Simulation summary

O vacancy near the interface of SiO₂ on the polar faces of GaN, 1.1 Å into the amorphous SiO2 from interface 2, the N face, (000-1), of GaN against SiO2, total charge +1, reaction: Si-H-Si → Si-Si + H on a nearby anion by HISS (remark: one path at one site in one model; not checked against measurements) => forward energy barrier 2.10 eV, Ea,rev 2.33 eV, reaction energy ΔEr (EFS − EIS) -0.24 eV
O vacancy near the amorphous HfO₂/amorphous SiO₂ interface (model 2), 5.4 Å into the amorphous HfO2 from interface 1, total charge 0, reaction: among the atoms of the O vacancy + H2, a step that breaks Hf-H, Hf-H, Hf-H and Hf-O and forms Hf-H, Hf-H, Hf-O, Hf-H and Hf-O by r²SCAN (remark: one path at one site in one model; a more direct path may be much lower; not checked against measurements) => forward energy barrier 1.15 eV, Ea,rev 1.16 eV
oxygen vacancy near the interface between amorphous Al₂O₃ and SnO(001), 1.7 Å into the amorphous Al2O3 from interface 1, total charge +1, reaction: H in the O vacancy → the vacancy + H on a nearby anion by r2SCAN+rVV10 (remark: one path at one site in one model; not checked against measurements) => forward energy barrier 2.22 eV
C adatom over second-layer C, dangling bond backed by three Si, near the SiO₂ interface on polar 4H-SiC, 0.5 Å into the amorphous SiO2 from interface 1, the Si face, (0001), of 4H-SiC against SiO2, total charge 0, reaction: C• + HF → C-F + H by LC-ωPBE (remark: one path at one site in one model; a route with other bond changes is lower; the released atom ends up bonded, not free; an end point may not be fully relaxed; more than one step, with one saddle converged; the path dips below its start; not checked against measurements) => forward energy barrier 1.75 eV
a Ga dangling bond (backed by three N) near the interface of Si3N4 on the polar faces of Al0.25Ga0.75N, 0.6 Å into the Al0.25Ga0.75N from interface 1, the metal face, (0001), of Al0.25Ga0.75N against Si3N4, total charge 0, reaction: Ga-H → bare Ga + H on a nearby anion by r²SCAN (remark: one path at one site in one model; a route with other bond changes is lower; not checked against measurements) => forward energy barrier 2.54 eV
a regular Si-O bond near the interface of HfO2/SiO2 on Si(110), 1.0 Å into the amorphous SiO2 from interface 1, the upper (110) face of Si against SiO2, total charge 0, reaction: among the atoms of Si-O + HF, a step that breaks O-H and F-H and forms O-H, Si-F, O-Hf and Si-F by HSE (remark: one path at one site in one model; a more direct path may be much lower; an end point may not be fully relaxed; not checked against measurements) => forward energy barrier 0.91 eV, Ea,rev 0.42 eV
O vacancy near the interface of an amorphous Al₂O₃ layer on a MoS₂ monolayer, 6.2 Å into the amorphous Al2O3 from interface 1, total charge 0, reaction: the O vacancy + H2 → 2 H on its cations by r2SCAN+rVV10 (remark: one path at one site in one model; may include a change elsewhere in the stack; the H2 is bound to the site; the climb out of an intermediate well exceeds this barrier; more than one step, with one saddle converged; not checked against measurements) => forward energy barrier 0.09 eV
near-interface As dangling bond with two As-Ga back bonds in Al₂O₃/As-terminated GaAs(001), 0.7 Å into the GaAs from interface 1, the upper As-terminated (001) face of GaAs against Al2O3, total charge 0, reaction: As-H → H in one of that atom's back bonds by r²SCAN (remark: one path at one site in one model; the bonds that change differ from those named; not checked against measurements) => forward energy barrier 1.69 eV
silicon dangling bond with O_2Ge back-bonds near the interface of a SiO₂ layer on Ge(001), 1.1 Å into the amorphous SiO2 from interface 2, total charge 0, reaction: Si• + H2 → Si-H + H by r²SCAN (remark: one path at one site in one model; the bonds that change differ from those named; the released atom ends up bonded, not free; an end point may not be fully relaxed; the path dips below its start; the same calculation in HSE06 missed its lab check) => forward energy barrier 1.62 eV, reaction energy ΔEr (EFS − EIS) 0.22 eV
O dangling bond (backed by two Hf) near the interface of amorphous HfO₂ on monolayer WSe₂, 1.5 Å into the amorphous HfO2 from interface 1, total charge 0, reaction: O-H + H′2 → O-H′ + HH′ by RPBE (remark: one path at one site in one model; HSE06 and r2SCAN have different tops; not checked against measurements) => forward energy barrier 3.51 eV, Ea,rev 3.46 eV
V_O defect in the interface region of a-La₂O₃ on a-SiO₂, 1.2 Å into the amorphous SiO2 from interface 1, total charge 0, reaction: Si-Si + a free H atom → Si• + H-Si, or a bridge of H by HISS (remark: one path at one site in one model; not checked against measurements) => forward energy barrier 0.07 eV, Ea,rev 1.34 eV, reaction energy ΔEr (EFS − EIS) -1.28 eV
an O vacancy near the interface of amorphous ZrO2 on amorphous Al2O3, 1.9 Å into the amorphous Al2O3 from interface 1, total charge 0, reaction: the O vacancy + H2 → 2 H on its cations by HISS (remark: one path at one site in one model; not checked against measurements) => forward energy barrier 1.29 eV, Ea,rev 2.63 eV, reaction energy ΔEr (EFS − EIS) -1.34 eV
Si dangling bond (Si₂Ge back-bonds) near the interface of SiO₂ with Si₀.₇₅Ge₀.₂₅(110) strained to the Si lattice, 0.8 Å into the Si0.75Ge0.25 from interface 2, total charge +1, reaction: Si-H + H on an anion → bare Si + H2 by HISS (remark: one path at one site in one model; the H2 is bound to the site; the reactants have a lower arrangement; the same calculation in HSE06 missed its lab check) => forward energy barrier 0.65 eV, reaction energy ΔEr (EFS − EIS) 0.38 eV
non-defective Al–O bond near the amorphous Al₂O₃/1L-WSe₂ interface, 1.8 Å into the amorphous Al2O3 from interface 1, total charge 0, reaction: among the atoms of Al-O + H2, a step that breaks Al-O and H-H and forms Al-H, Al-O and O-H by HISS (remark: one path at one site in one model; a more direct path may be much lower; an end point may not be fully relaxed; not checked against measurements) => forward energy barrier 1.36 eV
near-interface Si dangling bond backed by three O, SiO₂ on Si(001), 3.1 Å into the amorphous SiO2 from interface 1, total charge 0, reaction: Si• + HF → Si-F + H by RPBE (remark: one path at one site in one model; not checked against measurements) => forward energy barrier 0.80 eV